Compound	Space group	Functional	Electron effective mass m* [m_0]
Mg3Hf2O7	Cmc21	r2SCAN meta-GGA	0.45
ordered In0.5GaAl0.5O3	R3, #146	r2SCAN meta-GGA	0.28